First-principles data

Calculations on a neutral missing sulfur atom (VS) (next to 1 Ta and 2 W) in a sheet of Ta2W2MoS10 (30-atom cell, from the pure elements) with PET-OMat-S (machine-learned potential) yield a defect formation enthalpy ΔH_f of 3.21 eV.

Calculations on a neutral Ge vacancy (site 5 of 8) in Ge4Si (Cm) (50-atom cell, Ge-rich) with AM05 (remark: doubtful: it includes the strain energy of another functional's geometry) yield a defect formation enthalpy ΔH_f of 2.66 eV.

Calculations on a neutral N vacancy (next to 3 Hf and 3 Nb) in HfNb2VN4 (P3m1) (32-atom cell, from the pure elements) with HSE06 hybrid DFT (remark: doubtful: it includes the strain energy of another functional's geometry) yield a defect formation enthalpy ΔH_f of 3.41 eV.

Calculations on a neutral missing selenium atom (VSe) (site 1 of 2) in Ag2Ga2Se3Po (C2) (32-atom cell, from the pure elements) with r2SCAN meta-GGA yield a defect formation enthalpy ΔH_f of 2.11 eV.